First-principles data

DFT (r2SCAN) run on WSi2 [I4/mmm], C11b structure, under a constant hydrostatic tension of 2 GPa, in tension along [100], other stresses relaxed, stress and strain counted from the hydrostatic state (remark: past the first instability in r2SCAN) finished: frequency of the softest non-translational phonon mode in a small supercell under 15% tensile strain (negative values denote imaginary modes) = -2.07 THz
HSE06 (partly with r2SCAN force constants) + T-matrix and Boltzmann transport run on 3C-SiC, Bi-on-Si substitution, +1 charge state, excluding phonon scattering by free carriers (remark: the same calculation in r2SCAN missed its lab check on dopants that give free carriers; the defect's scattering is probably a little low; from a small supercell, whose images affect the defect strongly) finished: 300 K lattice thermal conductivity at a defect density of 1E17 cm-3 = 534 W/m-K, 300 K lattice thermal conductivity at a defect density of 1E18 cm-3 = 497 W/m-K, phononic thermal conductivity at 300 K with 1 × 10¹⁹ defects per cubic centimetre = 381 W/m-K, lattice thermal conductivity at 300 K for a defect concentration of 1 × 10²⁰ cm⁻³ = 174 W/m-K
ωB97M-V/C-PCM//B3LYP-D4 with no outer waters and a literature proton hydration energy run on reaction [Mn(OH)(H₂O)₅]²⁺ ⇌ [Mn(OH)₂(H₂O)₄]⁺ + H⁺ in aqueous solution (remark: the same calculation in ωB97M-V/SMD missed its lab check) finished: pK_a at 25 °C = -5.9
ωB97M-V//ωB97X-D3(BJ) run on NbCl + Cl⁺ + 2e⁻ channel in the electron ionization of gas-phase NbCl₂ (remark: not checked against measurements) finished: thermodynamic threshold energy at 0 K = 17.99 eV